Calculated properties

At the DFT (LDA) level, GePb2 (P3m1) shows a density of states within about 0.4 eV of the Fermi level of 0.277 states/eV per atom.
At the rVV10 level, trigonal Hf1 Se6 Te2 Zr3 (P3m1, trigonal) ((0001)-plane biaxial strain: +0.75%) shows a density of states within about 0.4 eV of the Fermi level of 0.252 states/eV per atom, an energy relative to the unstrained cell of 1.079 meV/atom and a mean in-plane stress, positive in tension of 0.824 GPa.